BaAuIn2Ga (I4mm) by DFT-r2SCAN => reflectivity at 450 nm 56 %, reflectivity at 550 nm 57 %, reflectivity at 633 nm 61 %, reflectivity at 650 nm 61 %